1. 3-atom Bi cluster on clean W₂N(001) in the tetragonal β-Mo₂N structure type, lowest form found, unreacted with the surface: RPBE (remark: the same calculation in r2SCAN+rVV10 missed its lab check; the surface is metastable, as it has a lower form) E_b/n relative to isolated adatoms (positive = attractive) -0.54 eV, average energy per atom needed to remove all atoms of the cluster from the surface to vacuum as free atoms 3.22 eV
2. a 6-atom Sb cluster on Si(111), with one CH3 on each top Si atom, lowest form found, unreacted with the surface: HSE06+D3(BJ)//r2SCAN+rVV10 (remark: the same calculation in r2SCAN+rVV10 missed its lab check) E_b/n relative to isolated adatoms (positive = attractive) 2.20 eV, average energy per atom needed to remove all atoms of the cluster from the surface to vacuum as free atoms 2.41 eV, fragmentation energy into adsorbed clusters of 4 and 2 atoms 1.61 eV
3. cluster of 3 Au atoms on Cu(100), lowest form found, unreacted with the surface: RPBE (remark: the same calculation in r2SCAN+rVV10 missed its lab check) E_b/n relative to isolated adatoms (positive = attractive) 0.06 eV, single-atom removal energy, referenced to an isolated adatom on the surface 0.12 eV, energy per atom above the bulk-metal reference -0.26 eV, average energy per atom needed to remove all atoms of the cluster from the surface to vacuum as free atoms 2.72 eV
4. supported Ag_6 cluster on hydroxylated α-Al₂O₃(0001) at a bridging-OH density of 15.3 nm⁻², lowest form found, unreacted with the surface: rev-vdW-DF2 (remark: the same calculation in r2SCAN+rVV10 missed its lab check; the flat form isn't level) E_b/n relative to isolated adatoms (positive = attractive) 1.21 eV, single-atom removal energy, referenced to an isolated adatom on the surface 1.93 eV, energy per atom above the bulk-metal reference 1.08 eV, average energy per atom needed to remove all atoms of the cluster from the surface to vacuum as free atoms 1.69 eV, fragmentation energy into adsorbed clusters of 4 and 2 atoms 1.39 eV, fragmentation energy into adsorbed clusters of 3 and 3 atoms 2.40 eV
5. Ru_3 on TiN(111) whose next N layer is fully replaced by F, lowest form found, including any reaction with the surface: PBEsol (remark: the same calculation in r2SCAN+rVV10 missed its lab check; it reacts with the surface, and a lower structure may well be missing; an idealized termination) E_b/n relative to isolated adatoms (positive = attractive) 1.55 eV, energy per atom above the bulk-metal reference 2.80 eV, average energy per atom needed to remove all atoms of the cluster from the surface to vacuum as free atoms 4.97 eV
6. a 6-atom Cu cluster on α-cristobalite SiO2(101) with 2.4 OSiMe3 and 2.4 OH per nm², lowest form found, unreacted with the surface: PBEsol (remark: the same calculation in r2SCAN+rVV10 missed its lab check; an atom lies within the surface; may include a change of the surface itself; includes the cost of raising sunken adatoms to the surface) E_b/n relative to isolated adatoms (positive = attractive) 1.84 eV, single-atom removal energy, referenced to an isolated adatom on the surface 2.59 eV
7. cluster of 6 Rh atoms on Mo(110), lowest form found, unreacted with the surface: r2SCAN+rVV10 (remark: this method missed its lab check) E_b/n relative to isolated adatoms (positive = attractive) 0.18 eV, single-atom removal energy, referenced to an isolated adatom on the surface 0.22 eV, energy per atom above the bulk-metal reference -0.38 eV, average energy per atom needed to remove all atoms of the cluster from the surface to vacuum as free atoms 6.17 eV, fragmentation energy into adsorbed clusters of 4 and 2 atoms 0.45 eV, fragmentation energy into adsorbed clusters of 3 and 3 atoms 0.49 eV
8. Ag_2/(2×2)-O/Ru(0001) (θ_O = 0.25 ML, O at hcp sites), lowest form found, unreacted with the surface: PBEsol (remark: the same calculation in r2SCAN+rVV10 missed its lab check) E_b/n relative to isolated adatoms (positive = attractive) 0.08 eV, single-atom removal energy, referenced to an isolated adatom on the surface 0.16 eV, energy per atom above the bulk-metal reference 0.50 eV, average energy per atom needed to remove all atoms of the cluster from the surface to vacuum as free atoms 2.59 eV
9. cluster of 4 W atoms on a MoS₂ monolayer, lowest form found, unreacted with the surface: r2SCAN+rVV10 (remark: this method missed its lab check; rests on an intact structure that is metastable against reacting with the surface) E_b/n relative to isolated adatoms (positive = attractive) 2.69 eV, single-atom removal energy, referenced to an isolated adatom on the surface 4.70 eV, energy per atom above the bulk-metal reference 3.74 eV, average energy per atom needed to remove all atoms of the cluster from the surface to vacuum as free atoms 4.61 eV, fragmentation energy into adsorbed clusters of 2 and 2 atoms 5.26 eV
10. cluster of 5 Ag atoms on a WS₂ monolayer, lowest form found, unreacted with the surface: r2SCAN+rVV10 (remark: this method missed its lab check; the flat form isn't level) E_b/n relative to isolated adatoms (positive = attractive) 1.04 eV, single-atom removal energy, referenced to an isolated adatom on the surface 1.41 eV, energy per atom above the bulk-metal reference 1.42 eV, average energy per atom needed to remove all atoms of the cluster from the surface to vacuum as free atoms 1.75 eV, fragmentation energy into adsorbed clusters of 3 and 2 atoms 1.70 eV
11. a 4-atom Ag cluster on bare ZrN(100), lowest form found, unreacted with the surface: r2SCAN+rVV10 (remark: this method missed its lab check; a larger cell may hold a lower, longer shape) E_b/n relative to isolated adatoms (positive = attractive) 0.32 eV, single-atom removal energy, referenced to an isolated adatom on the surface 0.67 eV, energy per atom above the bulk-metal reference 0.73 eV, average energy per atom needed to remove all atoms of the cluster from the surface to vacuum as free atoms 2.44 eV, fragmentation energy into adsorbed clusters of 2 and 2 atoms 0.92 eV
12. cluster of 4 Mo atoms on Ti(0001), lowest form found, unreacted with the surface: PBEsol (remark: the same calculation in r2SCAN+rVV10 missed its lab check; includes a change of the slab's own moment; rests on an intact structure that is metastable against reacting with the surface; the program warned about an electronic state; the slab's magnetism may be an artefact) E_b/n relative to isolated adatoms (positive = attractive) 0.58 eV, single-atom removal energy, referenced to an isolated adatom on the surface 0.93 eV
13. a 3-atom In cluster on monolayer WSe2, lowest form found, unreacted with the surface: rev-vdW-DF2 (remark: the same calculation in r2SCAN+rVV10 missed its lab check) E_b/n relative to isolated adatoms (positive = attractive) 0.43 eV, single-atom removal energy, referenced to an isolated adatom on the surface 0.82 eV, average energy per atom needed to remove all atoms of the cluster from the surface to vacuum as free atoms 1.37 eV
14. a 5-atom W cluster on bare θ-TaN(0001), ending in Ta, lowest form found, unreacted with the surface: PBEsol (remark: the same calculation in r2SCAN+rVV10 missed its lab check; a larger cell may hold a lower, longer shape) E_b/n relative to isolated adatoms (positive = attractive) 0.78 eV, single-atom removal energy, referenced to an isolated adatom on the surface 0.65 eV, energy per atom above the bulk-metal reference 1.20 eV, average energy per atom needed to remove all atoms of the cluster from the surface to vacuum as free atoms 7.95 eV, fragmentation energy into adsorbed clusters of 3 and 2 atoms 1.12 eV
15. Cu2/4H-SiC(0001):H (one H on each top-layer Si), lowest form found, unreacted with the surface: PBEsol (remark: the same calculation in r2SCAN+rVV10 missed its lab check; rests on an intact structure that is metastable against reacting with the surface) E_b/n relative to isolated adatoms (positive = attractive) 0.75 eV, single-atom removal energy, referenced to an isolated adatom on the surface 1.50 eV, energy per atom above the bulk-metal reference 2.31 eV, average energy per atom needed to remove all atoms of the cluster from the surface to vacuum as free atoms 1.77 eV
16. cluster of 6 Ag atoms on the clean β-Mo₂N(001) surface, lowest form found, unreacted with the surface: r2SCAN+rVV10 (remark: this method missed its lab check; the slab's magnetism may be an artefact) E_b/n relative to isolated adatoms (positive = attractive) 0.11 eV, single-atom removal energy, referenced to an isolated adatom on the surface -0.31 eV, energy per atom above the bulk-metal reference 0.23 eV, average energy per atom needed to remove all atoms of the cluster from the surface to vacuum as free atoms 2.94 eV, fragmentation energy into adsorbed clusters of 3 and 3 atoms 0.84 eV
17. cluster of 4 Ir atoms on the clean β-Si₃N₄(0001) surface, lowest form found, unreacted with the surface: r2SCAN+rVV10 (remark: this method missed its lab check; the surface is metastable, as it has a lower form) E_b/n relative to isolated adatoms (positive = attractive) 0.27 eV, single-atom removal energy, referenced to an isolated adatom on the surface -0.36 eV, energy per atom above the bulk-metal reference 1.31 eV, average energy per atom needed to remove all atoms of the cluster from the surface to vacuum as free atoms 6.27 eV, fragmentation energy into adsorbed clusters of 2 and 2 atoms -0.45 eV